Computed values

intermetallic Pt₃Cu₂ in P-3m1, no. 164, (10-10) facet, 9.4 Å film / HISS / electronic density of states near the Fermi level (within about 0.2 eV): 0.391 states/eV per atom
intermetallic Pd₄Au₃ in Immm, no. 71, (010) facet, 9.9 Å film / HSE06 hybrid DFT / electronic density of states near the Fermi level (within about 0.2 eV): 0.481 states/eV per atom
intermetallic CrCu₈ in I4/mmm, no. 139, (001) facet, 5.4 Å film / DFT (PBEsol) (remark: doubtful) / electronic density of states near the Fermi level (within about 0.2 eV): 0.405 states/eV per atom
intermetallic Fe₄Co₃PtNi₂ in P4mm, no. 99, (110) facet, 8.0 Å film / r2SCAN meta-GGA / electronic density of states near the Fermi level (within about 0.2 eV): 0.596 states/eV per atom / degree of spin polarisation around E_F: -54.43 % / largest single-site spin moment (m_max): 3.220 Bohr magnetons
intermetallic Hf₃TaRh₂ in P4/mmm, no. 123, (110) facet, 6.9 Å film / HSE06 hybrid DFT / electronic density of states near the Fermi level (within about 0.2 eV): 0.526 states/eV per atom
Ti2RuNiGe2 in Pmn21, (110) surface, 9.7 Å film / r2SCAN meta-GGA / electronic density of states near the Fermi level (within about 0.2 eV): 0.664 states/eV per atom
intermetallic Ti₃TaW₄ in Cmm2, no. 35, (010) facet, 9.0 Å film / r2SCAN+D3(BJ) / electronic density of states near the Fermi level (within about 0.2 eV): 1.268 states/eV per atom
intermetallic ZrNiAuAl in P-3m1, no. 164, (10-10) facet, 11.0 Å film / DFT (PBEsol) / electronic density of states near the Fermi level (within about 0.2 eV): 0.645 states/eV per atom